Computed values

compound  space group  functional  mean atomic volume [Å³/atom]
monoclinic Mg2Cu4Zn3  C2/m  r2SCAN  14
rhombohedral ordered Sr2NI0.5Br0.5  R-3m  r²SCAN+rVV10  25